{"formula": "clean (0001) surface of ruthenium", "case": "surface Ru atom (bonded to 9 Ru, and to Zn of the adsorbate; 0.1 Å above the adsorbate-free surface's top heavy atom; one of 2 alike) beside intact adsorbed ZnMe2, surface coverage 0.99 nm⁻²", "xc": "PBEsol ΔSCF on r²SCAN+rVV10 geometries", "remark": "its lab check passed, but had no case like this; at best metastable, as a reacted form is lower", "Ru 3d5/2 BE (vs. EF, one-point calibration to experiment) [eV]": 279.75, "ΔBE(Ru 3d5/2) vs. the substrate peak [eV]": -0.24}